Computed values

Task: estimate the DFT (r2SCAN) result for Ba2Mg12Sn7 [P-3].
Answer: theoretical least direct gap 0.49 eV and theoretical band gap with spin-orbit coupling 0.00 eV